Simulation summary

alpha-quartz silica, interstitial O complexed with Hf replacing Si, lowest-energy configuration for each charge state
functional: hybrid DFT (HSE06)
remark: the supercell may bias an open shell's anisotropy; not checked against measurements
slope of the formation energy with tensile biaxial strain in the (001) plane (charge -1, Fermi level at the valence band top): -116 meV/%
slope of the formation energy with tensile strain under uniaxial stress along [100] (charge -1, Fermi level at the valence band top, minimum over orientations): -86 meV/%
slope of the formation energy with tensile strain under uniaxial stress along [100] (charge -1, Fermi level at the valence band top, maximum over orientations): -13 meV/%

monoclinic HfO2 in P21/c, La on Hf's site next to interstitial Cu, in its lowest form at each charge
functional: DD-r2SCAN
remark: the supercell may bias an open shell's anisotropy; not checked against measurements
slope of the formation energy with tensile biaxial strain in the (001) plane (charge +1, Fermi level at the valence band top): -386 meV/%
slope of the formation energy with tensile strain under uniaxial stress along [100] (charge +1, Fermi level at the valence band top): -160 meV/%